the study of adsorption in BEEF-vdW (on RPBE's structures) predicts that Pd3 Se1(112) surface (space group Cmcm) has a σ(E_ads) of CH3 from the BEEF-vdW ensemble of 0.37 eV.